Computed values

## Co(CO)$_{3}$(NO) on clean Co(0001), undissociated, 1.19 molecules/nm²
vdW-DF2 results
shortest N(adsorbate)-Co(surface) bond length: 1.86 angstrom

## iPr-amd adsorbed on Co/Si-terminated CoSi2(110), iPr-amd: N,N'-diisopropylacetamidinate
rev-vdW-DF2 results
shortest adsorbate-to-substrate N–Co bond distance: 1.97 angstrom
shortest adsorbate-to-substrate N–Si bond distance: 1.84 angstrom
longest carbon-carbon bond length in the adsorbate: 1.54 angstrom
max. C-N bond length (adsorbate): 1.50 angstrom